Calculated properties

Compound, Symmetry, System, measured, Functional, Remark, Result
UAgGa, P63/mmc, -, -, PBEsol+SOC, -, "density of states within about 0.2 eV of the Fermi level 1.531 states/eV per atom; largest spin moment on one atom 2.331 μB; largest orbital moment on one atom, in size 1.212 μB"
SnSeTe, "I2₁2₁2₁, orthorhombic", -, -, evGW@r²SCAN, -, onset of strong absorption (10 per μm) 3.030 eV; reflectance at 589 nm 22.61 %; refractive index at 589 nm 2.813; extinction coefficient at 589 nm 0.000; refractive index at 193 nm 1.926; extinction coefficient at 193 nm 1.879
ScPdCu₃Ni, "R3m, rhombohedral", +1.5% biaxial strain in the (0001) plane, -, LDA (VWN), -, density of states within about 0.2 eV of the Fermi level 0.468 states/eV per atom
Ta2Fe3Co, R-3m, spins up-up-down, -, DFT (r2SCAN), doubtful, energy relative to the parallel start 217.6 meV per Fe atom
YCr₂Si₂, "I4/mmm, tetragonal", +1% biaxial strain in the (001) plane, -, DFT-PBEsol, -, lattice constant a 3.898 Å; lattice constant c 10.49 Å; density 5.191 g/cm³; mean distance to the nearest neighbour 2.527 Å; shortest distance from Cr to its first shell of neighbours 2.406 Å; longest distance from Cr to its first shell of neighbours 2.406 Å
full-Heusler ZrCo₂Ga, "Fm-3m, cubic", +1% biaxial strain in the (001) plane, -, DFT-PBEsol, -, volume 13.5 Å³ per atom
W₄Mo₃, "R-3m, rhombohedral", -1.2% biaxial strain in the (0001) plane, -, DFT-PBEsol, -, volume 15.3 Å³ per atom
BaSrAgBi, "F-43m, cubic", +1% biaxial strain in the (111) plane, -, DFT (r2SCAN), -, theoretical smallest direct gap 0.718 eV
AgCu₃Au₃, "I4mm, tetragonal", -, -, MACE-MPA-0 (machine-learned potential), -, lowest optical phonon at the zone centre (negative if imaginary) 46.01 cm⁻¹
Pb₃HfTi₂O₉, "P4/mmm, tetragonal", at 1.5 GPa, -, DFT-PBEsol, -, volume 12.6 Å³ per atom
HfH2S2, C2/m, -, -, DFT (r2SCAN), doubtful: it includes the strain energy of another functional's geometry, energy of formation -1.09 eV per atom
ZnTl₃AsSe₄, "P1, triclinic", -0.5% biaxial strain in the (001) plane, -, hybrid DFT (HSE06), -, "theoretical smallest direct gap 0.757 eV; energy relative to the unstrained cell 0.273 meV/atom; mean in-plane stress, positive in tension -0.272 GPa"
Sn₄SiC₃, "P-6m2, hexagonal", -, -, r²SCAN+rVV10, -, volume 20.4 Å³ per atom
Ca₂TiO₄, "I4/mmm, tetragonal", -, -, AM05, -, volume 12.3 Å³ per atom
In4GaAsSb4, Imm2, +1.6% biaxial strain in the (001) plane, -, DFT-PBEsol, -, volume 32.6 Å³ per atom
MgZnTe₂, "Pm, monoclinic", -, -, hybrid DFT (HSE06), -, theoretical smallest direct gap 2.510 eV
TiSn₂S₃Se₃, "R3, rhombohedral", -, -, B1WC, -, theoretical smallest direct gap 1.356 eV
Sc4S3, Cmmm, -, -, DFT-PBEsol, -, volume 18.6 Å³ per atom
Sr₂Mn₄Si₃Ge, "Amm2, orthorhombic", at 6 GPa, -, DFT (r2SCAN), "doubtful: the cells may be in different spin or electronic states, so their differences needn't come from the stated change", net moment 0.93 μB per atom
Lu₈AsPS₄, "Amm2, orthorhombic", -, -, DFT (r2SCAN), -, density of states within about 0.4 eV of the Fermi level 0.466 states/eV per atom
Ba₅BiSbO₂, "Cm, monoclinic", -, -, DFT-PBEsol, -, mean electron mass 0.74 electron masses
La₃Al₄Ge₂, "C2/m, monoclinic", -, -, DFT (r2SCAN), -, density of states within about 0.2 eV of the Fermi level 0.356 states/eV per atom; shear modulus (Hill average) 55.43 GPa; Young's modulus (Hill average) 132.4 GPa; Poisson's ratio (Hill average) 0.194; longitudinal speed of sound in a polycrystal 5.357 km/s; transverse speed of sound in a polycrystal 3.300 km/s
TaFe, "Pm-3m, cubic", spins parallel, -, PBEsol+SOC, -, "density of states within about 0.4 eV of the Fermi level 0.832 states/eV per atom; largest spin moment on one atom 1.112 μB; largest orbital moment on one atom, in size 0.040 μB"
Zn₃CdHgSeTe₄, "Pm, monoclinic", -, -, OFR2, doubtful: the gap is so narrow that the bands may be crossed or inverted, theoretical band gap 0.14 eV
C₂HCl₅, "Pnma, orthorhombic", "+2.4% uniaxial strain along [001], other dimensions held", -, rVV10, -, "hole mass (harmonic mean over directions) 3.420 m_e; energy relative to the unstrained cell 0.544 meV/atom; uniaxial stress, positive in tension 0.332 GPa"
Ba2MnZn2As2O2, I4/mmm, spins ferromagnetic, -, DFT-PBEsol, -, theoretical band gap 0.00 eV
LaCuOTe, P4/nmm, -, "band gap 2.3 eV (ZrCuSiAs type, direct)", evGW@r²SCAN, -, theoretical smallest direct gap 3.043 eV
BiGaTeO₆, "P312, trigonal", -, -, MS2, -, hole mass (harmonic mean over directions) 0.567 m_e
Ag4SrCS, P-6m2, -, -, DFT (r2SCAN), -, energy of formation 0.44 eV per atom
Al4PAsSb2, Cm, "+3% uniaxial strain along [001], other dimensions held", -, RS-DDH, -, theoretical smallest direct gap 1.525 eV
Hf₃SiO, "Cmcm, orthorhombic", -, -, DFT (r2SCAN), -, volume 15.7 Å³ per atom
AuCu₃Sn₄, "C2/m, monoclinic", -2.4% biaxial strain in the (100) plane, -, DFT (LDA), -, density of states within about 0.2 eV of the Fermi level 0.318 states/eV per atom